Simulation summary

formula, space group, functional, d-projected weight at the valence-band maximum (VBM) within PBEsol+U+V [%], average linear-response Hubbard U [eV], average metal–ligand intersite Hubbard V from linear response [eV]
α-CoSO4, -, PBEsol+U+V, 3, 8.24, 1.14
RbAg2FeV2O8, P-3, PBEsol+U+V, 54, 6.56, 1.36
FeS2O6F2, P1, PBEsol+U+V, 8, 8.13, 1.34
FeP2O4F4, C2, PBEsol+U+V, 40, 8.58, 1.97
Ba2CoF6 (barium cobalt fluoride), I4/mmm, PBEsol+U+V, 46, 7.09, 1.32